Computed values

When AcCo₂Si₂ (space group P4/nmm) is calculated with r2SCAN, the bulk elastic modulus is 91 GPa.